Computed values

| compound | symmetry | theory | remark | energy relative to the composition-weighted average of Rb4HCl3 and Rb4HI3 in their Cmmm forms [meV per atom] |
|---|---|---|---|---|
| Rb4HICl2 | Cmmm | AM05 | doubtful: it includes the strain energy of another functional's geometry | 5.716 |